Simulation summary

B4 ZnO, defect pair of a Na substitutional on Zn and an Ag substitutional on Zn, charge state -1, total spin 1/2, point group approx. Cs | DD-PBE0 on HSE06 geometries (remark: sensitive to the k-mesh) | spin population summed over all Ag atoms 0.43 electrons | spin population summed over all Na atoms 0.00 electrons | spin population summed over all O atoms 0.56 electrons | spin population summed over all Zn atoms 0.01 electrons
wurtzite GaN in P6$_{3}$mc, Ag substitutional on Ga, spin-3/2 defect with charge +1 in a roughly C_3v configuration | DD-PBE0 on HSE06 geometries | spin population summed over all Ag atoms 0.55 electrons | spin population summed over all Ga atoms -0.01 electrons | spin population summed over all N atoms 2.45 electrons
periclase (MgO), Ag substitutional on Mg, charge +1, spin 1, about Oh symmetry | HSE06 hybrid DFT | spin population summed over all Ag atoms 0.78 electrons | spin population summed over all Mg atoms 0.01 electrons | spin population summed over all O atoms 1.21 electrons